Computed values

monoclinic Zn3SSeTe [Cm, #8], sheared by +2.25% between the [001] and [010] axes
functional: r2SCANh
calculated direct gap E_g,dir: 2.196 eV

Pb6Se5Te [C2/m]
functional: r²SCAN
cell volume per atom: 30.4 Å³/atom

trigonal mercuric oxide [P3221, #154], +2.4% [0001] uniaxial strain
functional: DFT-LDA
frequency of the lowest Γ-point optical mode (negative values denote imaginary frequencies): 35.48 cm⁻¹

orthorhombic MgSnPAs [I212121, #24]
functional: HSE
calculated band gap E_g: 1.67 eV